Calculated properties

Sn on In's site in InAl3As4 in P-43m (an ordered alloy) was studied in DFT-r2SCAN, where its distance from the Sn atom to its nearest neighbour, As (charge 0) equals 2.67 Å and its displacement of the Sn atom from the lattice site (charge 0) equals 0.01 Å.